Computed values

Formula	Symmetry	Functional	HSE06 band gap including spin–orbit coupling [eV]	Signed inversion gap at the HSE06 level (positive if normal, negative if inverted) [eV]
AgSbSe	Pnma	HSE06 with spin-orbit coupling	0.47	0.47
AgCuHgGeTe4	I-4	HSE06 with spin-orbit coupling	0.00	0.02